{"compound": "cubic AlSc", "space_group": "Pm-3m", "system": "substrate-free layer, 1.18 nm thick, parallel to the (100) plane, 7-layer slab, Al-terminated on both sides", "method": "RPBE on rescaled r2SCAN geometries", "remark": "not checked against measurements", "energy ΔE above the bulk crystal at T = 0 K with Al metal as the reservoir for atoms in excess of stoichiometry [eV/atom]": 0.214, "surface energy per nominal area at 0 K (excess atoms referenced to Al metal) [J m-2]": 1.03}